First-principles data

According to HSE06, a Ga<sub>Pd</sub> center (11-fold site) in Pd<sub>2</sub>Ge in P31m, trigonal (1 in 18) has an average DOS within approximately ±0.4 eV of the Fermi level of 0.164 states/eV per atom.
At the HSE03 level, Ta<sub>24</sub>MoW<sub>11</sub> in Cm, monoclinic shows an average DOS within approximately ±0.4 eV of the Fermi level of 0.846 states/eV per atom.
At the r²SCAN+SOC level, MgPb<sub>2</sub>SSe<sub>2</sub> (100) in Imm2, orthorhombic (6.1 Å film) shows an E<sub>vac</sub> − E<sub>F</sub> of 4.36 eV.
According to r²SCAN, a Fe<sub>Si</sub> center in A15 trichromium silicide (1 in 8) has a substitution energy of 2.10 eV.
At the r²SCAN level, Pb<sub>5</sub>SSe<sub>2</sub>Te<sub>2</sub> (010) in I4mm, tetragonal (9.3 Å film) shows a calculated VBM–CBM gap of 0.99 eV.
According to r²SCAN, Ru substituting for Al in rhombohedral LaAlO3 in R-3c (1 in 8) (remark: doubtful: the run may have ended in a false, metastable or unconverged electronic or spin state) has a maximum site-projected spin moment of 0.650 Bohr magnetons.
According to optB88-vdW, MgScCu<sub>2</sub> (110) in Fm-3m, cubic (8.9 Å film) (remark: doubtful: it includes the strain energy of another functional's geometry) has a surface energy σ of 1.53 J/m2.
At the r²SCAN+D3(BJ) level, an isolated sheet of Cu<sub>2</sub>MoBr<sub>6</sub> in R-3, rhombohedral (1 layer) shows a calculated VBM–CBM gap of 0.00 eV.
According to BEEF-vdW, Ni<sub>5</sub>Sn in Cmmm, orthorhombic (remark: doubtful) has a net spin moment of 0.04 μB/atom.
At the HSE06 level, a neutral V<sub>Ni</sub> center (site 2 of 2) in Ni<sub>3</sub>GeSe<sub>4</sub> in I-42m, tetragonal (32-atom cell) shows an average DOS within approximately ±0.4 eV of the Fermi level of 0.587 states/eV per atom.
At the HSE06 level, an In<sub>Al</sub> center (site 1 of 5) in ScAl<sub>5</sub>N<sub>6</sub> in P3m1, trigonal (1 in 20) shows a calculated widest gap in the density of states around E<sub>F</sub> of 4.319 eV and a calculated energy gap between occupied and unoccupied states of 4.319 eV.
At the PBEsol level, Ta3NbCo8Ga4 in Pm-3m shows a cell volume per atom of 12.7 Å3/atom.